Relaxed structures from a DFT study of an ordered monolayer of the carboxylic acid C7H6O2 (R-COOH → RCOO* + ½ H2, R = phenyl) on bare Rh(111)

They can include metastable forms, forms that only their symmetry keeps from distorting, and reference structures, such as a clean host or a free molecule. Many lattices were held, and may come from another functional. Learned potentials proposed many of the starting structures, and made any amorphous part.

A slab (14 C, 10 H, 4 O and 28 Rh atoms), relaxed in rev-vdW-DF2 with the first 14 atoms held:
56
Lattice="-6.6964 -6.9591 0 4.0178 -2.3197 0 0 0 30" pbc="T T F"
Rh -2.678 -7.732 1
Rh -4.018 -5.413 1
Rh -1.339 -5.413 1
Rh -2.679 -3.093 1
Rh 0 -3.093 1
Rh 2.679 -3.093 1
Rh 1.339 -0.773 1
Rh -5.357 -6.186 3.187
Rh -2.678 -6.186 3.187
Rh 0 -6.186 3.187
Rh -1.339 -3.866 3.187
Rh 1.339 -3.866 3.187
Rh 0 -1.546 3.187
Rh 2.679 -1.546 3.187
Rh -0.01 -4.643 5.348
Rh -1.341 -2.308 5.347
Rh -4.02 -6.957 5.384
Rh -1.333 -6.961 5.39
Rh -2.68 -4.641 5.356
Rh 1.34 -2.316 5.356
Rh 0.006 -0.004 5.391
Rh -2.664 -7.739 7.495
Rh -2.679 -3.068 7.479
Rh -0.02 -3.104 7.48
Rh -4.006 -5.408 7.595
Rh -1.335 -5.395 7.577
Rh 2.666 -3.104 7.578
Rh 1.341 -0.783 7.594
O -1.492 -5.175 9.63
O 2.4 -3.071 9.632
O -3.764 -5.347 9.66
O 1.417 -1.015 9.657
C -2.628 -5.18 10.226
C 1.846 -2.078 10.227
C -2.611 -4.988 11.7
C 1.708 -2.171 11.704
H -0.491 -4.574 11.781
H -1.618 -1.896 11.804
H -5.758 -7.134 11.884
H -4.725 -5.303 11.897
C -3.796 -5.12 12.435
C -1.41 -4.685 12.361
C 2.052 -3.353 12.377
C 1.249 -1.065 12.431
C -1.399 -4.552 13.747
C -3.774 -5.001 13.823
C 1.97 -3.406 13.766
C 1.184 -1.12 13.821
H -0.459 -4.325 14.254
H -1.768 -2.005 14.283
H -5.873 -7.214 14.381
H -4.702 -5.1 14.389
C -2.576 -4.724 14.482
C 1.552 -2.287 14.491
H -2.559 -4.629 15.571
H 1.503 -2.33 15.583

A slab (14 C, 10 H, 4 O and 28 Rh atoms), relaxed in rev-vdW-DF2 with the first 14 atoms held:
56
Lattice="-1.3393 6.9591 0 -5.3571 -4.6394 0 0 0 30" pbc="T T F"
Rh -5.357 -3.093 1
Rh -4.018 -0.773 1
Rh -1.339 -0.773 1
Rh -5.357 1.546 1
Rh -2.679 1.546 1
Rh -4.018 3.866 1
Rh -1.339 3.866 1
Rh -5.357 -1.546 3.187
Rh -2.679 -1.546 3.187
Rh -4.018 0.773 3.187
Rh -1.339 0.773 3.187
Rh -5.357 3.093 3.187
Rh -2.679 3.093 3.187
Rh -1.339 5.413 3.187
Rh -4.024 -2.32 5.344
Rh -4.02 2.31 5.34
Rh -2.677 4.637 5.347
Rh -5.367 0.007 5.393
Rh -2.67 -0.006 5.357
Rh -0.007 0 5.389
Rh -1.321 2.324 5.399
Rh -4.012 -0.768 7.501
Rh -2.678 1.542 7.5
Rh -4.014 3.864 7.456
Rh -5.339 -3.081 7.602
Rh -1.359 -0.78 7.56
Rh -5.329 1.552 7.568
Rh -1.351 3.861 7.605
O -1.494 -1.014 9.605
O -5.211 1.793 9.612
O -4.99 -3.179 9.668
O -1.736 3.946 9.666
C -5.722 2.799 10.225
C -2.373 4.913 10.215
H -2.039 -0.079 11.749
C -5.601 2.792 11.706
C -2.593 4.871 11.682
H -4.819 0.781 11.761
H -4.998 -2.156 11.926
H -1.883 2.848 11.884
C -1.764 -0.956 12.339
C -5.135 1.639 12.36
C -2.25 3.728 12.416
C -4.663 -3.052 12.453
C -1.883 -0.957 13.725
C -4.629 -3.104 13.845
C -5.113 1.593 13.75
C -2.381 3.733 13.803
H -2.258 -0.067 14.237
H -4.775 0.685 14.256
H -4.937 -2.231 14.426
H -2.121 2.839 14.375
C -5.539 2.696 14.494
C -2.852 4.872 14.46
H -2.944 4.875 15.549
H -5.527 2.656 15.587

A slab (14 C, 10 H, 4 O and 28 Rh atoms), relaxed in rev-vdW-DF2 with the first 14 atoms held:
56
Lattice="-1.3393 6.9591 0 -5.3571 -4.6394 0 0 0 30" pbc="T T F"
Rh -5.357 -3.093 1
Rh -4.018 -0.773 1
Rh -1.339 -0.773 1
Rh -5.357 1.546 1
Rh -2.679 1.546 1
Rh -4.018 3.866 1
Rh -1.339 3.866 1
Rh -5.357 -1.546 3.187
Rh -2.679 -1.546 3.187
Rh -4.018 0.773 3.187
Rh -1.339 0.773 3.187
Rh -5.357 3.093 3.187
Rh -2.679 3.093 3.187
Rh -1.339 5.413 3.187
Rh -2.677 -0.001 5.344
Rh -4.014 -2.332 5.38
Rh -5.352 0.012 5.361
Rh -0.012 -0.006 5.392
Rh -4.024 2.322 5.376
Rh -1.324 2.312 5.362
Rh -2.678 4.637 5.354
Rh -4.037 -0.753 7.495
Rh -2.679 1.547 7.497
Rh -1.318 3.852 7.49
Rh -5.359 -3.088 7.586
Rh -1.376 -0.774 7.561
Rh -5.359 1.544 7.585
Rh -3.982 3.872 7.563
O -5.218 -3.238 9.643
O -1.736 -0.833 9.624
O -5.506 1.693 9.639
O -3.632 3.922 9.625
C -6.028 2.708 10.223
C -3.345 5.022 10.214
C -6.013 2.711 11.709
C -3.328 5.018 11.697
H -2.604 0.122 11.844
H -5.251 0.698 11.842
H -2.709 2.954 11.818
H -5.432 -2.236 11.855
C -5.096 -3.112 12.414
C -2.334 -0.78 12.401
C -5.574 1.576 12.407
C -2.966 3.852 12.387
C -5.074 -3.113 13.806
C -2.335 -0.794 13.794
C -5.565 1.579 13.799
C -2.935 3.859 13.779
H -2.614 0.108 14.345
H -5.237 0.688 14.341
H -2.643 2.955 14.318
H -5.39 -2.22 14.353
C -5.982 2.713 14.5
C -3.296 5.01 14.483
H -5.97 2.714 15.594
H -3.284 5.007 15.576

A slab (14 C, 10 H, 4 O and 32 Rh atoms), relaxed in rev-vdW-DF2 with the first 16 atoms held:
60
Lattice="-8.0357 4.6394 0 -2.6785 -4.6394 0 0 0 30" pbc="T T F"
Rh -2.679 -3.093 1
Rh -6.696 -0.773 1
Rh -4.018 -0.773 1
Rh -1.339 -0.773 1
Rh -8.036 1.546 1
Rh -5.357 1.546 1
Rh -2.679 1.546 1
Rh -6.696 3.866 1
Rh -5.357 -1.546 3.187
Rh -2.679 -1.547 3.187
Rh -9.375 0.773 3.187
Rh -6.696 0.773 3.187
Rh -4.018 0.773 3.187
Rh -1.339 0.773 3.187
Rh -8.036 3.093 3.187
Rh -5.357 3.093 3.187
Rh -4.013 -2.317 5.364
Rh -1.345 -2.321 5.363
Rh -10.7 -0.001 5.391
Rh -8.039 -0.012 5.357
Rh -5.358 0.006 5.363
Rh -2.67 0.01 5.357
Rh -6.695 2.316 5.363
Rh -4.009 2.309 5.391
Rh -6.675 -0.765 7.498
Rh -4.009 -0.759 7.49
Rh -1.336 -0.796 7.498
Rh -8.043 1.531 7.489
Rh -5.339 -3.097 7.579
Rh -2.672 -3.091 7.582
Rh -5.355 1.54 7.581
Rh -6.684 3.853 7.579
O -5.125 -3.068 9.643
O -2.849 -2.935 9.646
O -5.578 1.615 9.644
O -6.604 3.651 9.643
C -3.992 -2.91 10.224
C -6.173 2.593 10.223
C -4.015 -2.656 11.688
C -6.405 2.485 11.687
H -1.935 -2.074 11.774
H -5.894 0.385 11.77
H -9.662 -0.086 11.879
H -3.425 1.477 11.876
C -2.856 -2.213 12.345
C -6.222 1.257 12.343
C -5.21 -2.825 12.405
C -6.84 3.609 12.407
C -2.897 -1.942 13.712
C -6.477 1.158 13.71
C -5.241 -2.562 13.773
C -7.082 3.506 13.775
H -1.996 -1.585 14.217
H -6.347 0.197 14.213
H -10.092 -0.252 14.33
H -3.495 1.938 14.327
C -4.087 -2.118 14.427
C -6.903 2.281 14.427
H -4.114 -1.903 15.499
H -7.102 2.199 15.499

A slab (14 C, 10 H, 4 O and 32 Rh atoms), relaxed in rev-vdW-DF2 with the first 16 atoms held:
60
Lattice="-5.3571 -9.2788 0 4.0178 -2.3197 0 0 0 30" pbc="T T F"
Rh -1.339 -10.052 1
Rh -2.679 -7.732 1
Rh 0 -7.732 1
Rh -1.339 -5.413 1
Rh 1.339 -5.413 1
Rh 0 -3.093 1
Rh 2.679 -3.093 1
Rh 1.339 -0.773 1
Rh -4.018 -8.505 3.187
Rh -1.339 -8.505 3.187
Rh -2.679 -6.186 3.187
Rh 0 -6.186 3.187
Rh -1.339 -3.866 3.187
Rh 1.339 -3.866 3.187
Rh 0 -1.546 3.187
Rh 2.679 -1.546 3.187
Rh -5.355 -9.276 5.332
Rh 1.339 -2.321 5.332
Rh -2.671 -9.262 5.359
Rh -1.331 -6.959 5.42
Rh -4.009 -6.948 5.358
Rh 2.668 -4.652 5.359
Rh -2.673 -4.644 5.42
Rh -0.004 -4.65 5.358
Rh -1.367 -10.092 7.481
Rh 2.691 -3.079 7.503
Rh 0.022 -3.048 7.48
Rh 1.334 -0.79 7.502
Rh -2.696 -7.767 7.566
Rh 0.004 -7.769 7.582
Rh -1.304 -5.396 7.582
Rh 1.361 -5.379 7.567
O 0.001 -8.049 9.64
O -3.003 -7.769 9.61
O -1.067 -5.254 9.64
O 1.207 -5.114 9.612
C -3.652 -6.827 10.189
C 0.066 -5.025 10.19
H -3.613 -9.17 11.529
H 2.118 -3.906 11.544
C -4.044 -7.055 11.605
C 0.065 -4.574 11.607
H -0.576 -7.316 11.937
H -1.996 -5.116 11.928
C -3.982 -8.348 12.147
C 1.217 -3.99 12.157
C -0.501 -8.309 12.384
C -1.1 -4.69 12.38
C -4.392 -8.566 13.462
C 1.196 -3.525 13.471
C -0.88 -8.528 13.706
C -1.106 -4.252 13.701
H -4.35 -9.576 13.878
H 2.093 -3.064 13.893
C -0.822 -9.817 14.245
C 0.041 -3.664 14.247
H -1.249 -7.692 14.307
H -2.017 -4.344 14.298
H -1.134 -9.99 15.278
H 0.029 -3.305 15.279

A slab (14 C, 10 H, 4 O and 32 Rh atoms), relaxed in rev-vdW-DF2 with the first 16 atoms held:
60
Lattice="-6.6964 2.3197 0 -1.3393 -6.9591 0 0 0 30" pbc="T T F"
Rh -4.018 -5.413 1
Rh -1.339 -5.413 1
Rh -5.357 -3.093 1
Rh -2.679 -3.093 1
Rh -6.696 -0.773 1
Rh -4.018 -0.773 1
Rh -1.339 -0.773 1
Rh -5.357 1.546 1
Rh -2.679 -6.186 3.187
Rh -6.696 -3.866 3.187
Rh -4.018 -3.866 3.187
Rh -1.339 -3.866 3.187
Rh -5.357 -1.546 3.187
Rh -2.679 -1.546 3.187
Rh -6.696 0.773 3.187
Rh -4.018 0.773 3.187
Rh -8.033 -4.634 5.345
Rh -4.023 -2.327 5.344
Rh -5.363 -0.003 5.349
Rh -2.684 0.004 5.343
Rh -5.352 -4.633 5.391
Rh -2.68 -4.646 5.364
Rh -6.709 -2.333 5.395
Rh -1.328 -2.332 5.357
Rh -2.678 -3.072 7.493
Rh -3.998 -0.771 7.475
Rh -1.343 -0.805 7.478
Rh -5.361 1.531 7.496
Rh -4.022 -5.417 7.564
Rh -1.367 -5.434 7.577
Rh -5.355 -3.084 7.576
Rh -6.695 -0.765 7.578
O -3.884 -5.606 9.617
O -1.607 -5.631 9.647
O -5.303 -2.79 9.627
O -6.492 -0.844 9.64
C -2.754 -5.732 10.21
C -5.852 -1.793 10.216
C -2.79 -6.036 11.664
C -5.72 -1.728 11.696
H -7.345 -3.918 11.825
H -4.252 -3.307 11.759
H -3.607 1.014 11.774
H -7.162 -0.136 11.914
C -2.683 0.857 12.336
C -1.596 -6.264 12.365
C -4.846 -2.609 12.353
C -6.49 -0.82 12.437
C -1.632 -6.519 13.734
C -4.756 -2.592 13.743
C -2.712 0.593 13.704
C -6.404 -0.816 13.829
H -4.075 -3.281 14.248
H -3.672 0.535 14.221
H -7.394 -4.36 14.277
H -7.017 -0.12 14.404
C -1.519 0.395 14.406
C -5.542 -1.703 14.482
H -1.546 0.197 15.481
H -5.483 -1.699 15.574

A slab (14 C, 10 H, 4 O and 32 Rh atoms), relaxed in rev-vdW-DF2 with the first 16 atoms held:
60
Lattice="-8.0357 4.6394 0 -2.6785 -4.6394 0 0 0 30" pbc="T T F"
Rh -2.679 -3.093 1
Rh -6.696 -0.773 1
Rh -4.018 -0.773 1
Rh -1.339 -0.773 1
Rh -8.036 1.546 1
Rh -5.357 1.546 1
Rh -2.679 1.546 1
Rh -6.696 3.866 1
Rh -5.357 -1.546 3.187
Rh -2.679 -1.547 3.187
Rh -9.375 0.773 3.187
Rh -6.696 0.773 3.187
Rh -4.018 0.773 3.187
Rh -1.339 0.773 3.187
Rh -8.036 3.093 3.187
Rh -5.357 3.093 3.187
Rh -6.702 -2.315 5.389
Rh -4.022 -2.303 5.377
Rh -8.025 -0.01 5.357
Rh -5.351 0.017 5.407
Rh -2.684 0.015 5.383
Rh -0.015 -0.01 5.354
Rh -9.363 2.304 5.353
Rh -6.699 2.309 5.383
Rh -2.682 -3.104 7.462
Rh -1.351 -0.805 7.527
Rh -6.75 3.868 7.522
Rh -5.307 -3.084 7.556
Rh -6.628 -0.764 7.613
Rh -3.986 -0.752 7.591
Rh -8.019 1.499 7.61
Rh -5.354 1.611 7.629
O -5.091 -3.073 9.587
O -1.539 -1.067 9.565
C -9.169 0.314 9.598
C -5.641 2.593 9.628
C -6.73 3.556 9.602
C -6.974 -1.547 9.658
O -3.774 -0.77 9.701
C -6.731 -0.149 9.663
C -7.833 0.817 9.663
H -9.992 0.978 9.892
H -7.721 3.277 9.941
H -5.754 0.121 10.058
C -2.623 -0.894 10.239
C -5.99 -2.472 10.313
H -7.727 1.689 10.299
H -5.781 1.74 10.283
O -6.115 -2.636 11.532
H -0.461 -0.06 11.594
C -2.459 -0.881 11.713
H -4.431 -1.66 12.161
C -1.244 -0.428 12.256
C -3.487 -1.298 12.566
C -1.064 -0.389 13.634
C -3.294 -1.272 13.946
H -0.128 -0.007 14.047
C -2.089 -0.818 14.484
H -4.099 -1.611 14.603
H -1.948 -0.79 15.567

A slab (7 C, 5 H, 2 O and 20 Rh atoms), relaxed in rev-vdW-DF2 with the first 10 atoms held:
34
Lattice="-5.3571 -4.6394 0 4.0178 -2.3197 0 0 0 30" pbc="T T F"
Rh -1.339 -5.413 1
Rh -2.679 -3.093 1
Rh 0 -3.093 1
Rh 2.679 -3.093 1
Rh 1.339 -0.773 1
Rh -4.018 -3.866 3.187
Rh -1.339 -3.866 3.187
Rh 1.339 -3.866 3.187
Rh 0 -1.547 3.187
Rh 2.679 -1.547 3.187
Rh -2.681 -4.635 5.341
Rh 0 -4.635 5.358
Rh -1.327 -2.317 5.391
Rh 1.337 -2.324 5.364
Rh -0.012 -0.01 5.369
Rh -4.011 -5.389 7.503
Rh -1.344 -5.416 7.514
Rh -2.684 -3.125 7.503
Rh 0.001 -3.107 7.585
Rh 2.678 -3.085 7.596
O 0.199 -3.227 9.643
O 2.466 -2.999 9.656
C 1.328 -3.103 10.236
C 1.312 -3.078 11.721
H -0.714 -3.811 11.846
H 3.334 -2.341 11.875
C 0.161 -3.485 12.414
C 2.442 -2.642 12.429
C 0.148 -3.465 13.807
C 2.413 -2.602 13.821
H -0.747 -3.785 14.344
H 3.292 -2.259 14.372
C 1.27 -3.018 14.511
H 1.253 -2.993 15.604

A slab (7 C, 5 H, 2 O and 20 Rh atoms), relaxed in rev-vdW-DF2 with the first 10 atoms held:
34
Lattice="-5.3571 -4.6394 0 4.0178 -2.3197 0 0 0 30" pbc="T T F"
Rh -1.339 -5.413 1
Rh -2.679 -3.093 1
Rh 0 -3.093 1
Rh 2.679 -3.093 1
Rh 1.339 -0.773 1
Rh -4.018 -3.866 3.187
Rh -1.339 -3.866 3.187
Rh 1.339 -3.866 3.187
Rh 0 -1.547 3.187
Rh 2.679 -1.547 3.187
Rh 1.334 -2.32 5.34
Rh -1.337 -6.948 5.366
Rh 0.002 -4.653 5.392
Rh -2.676 -4.637 5.365
Rh -1.346 -2.324 5.358
Rh 0.024 -3.07 7.502
Rh 2.678 -3.088 7.513
Rh 1.321 -0.791 7.503
Rh -1.349 -5.415 7.589
Rh -2.669 -3.086 7.589
O -1.533 -5.29 9.648
O -2.471 -3.213 9.65
C -2.001 -4.251 10.235
C -1.989 -4.251 11.721
H -1.609 -6.37 11.858
H -2.369 -2.131 11.863
C -1.773 -5.448 12.42
C -2.19 -3.052 12.423
C -1.766 -5.444 13.813
C -2.161 -3.053 13.816
H -1.596 -6.377 14.356
H -2.317 -2.119 14.361
C -1.954 -4.248 14.512
H -1.938 -4.247 15.604
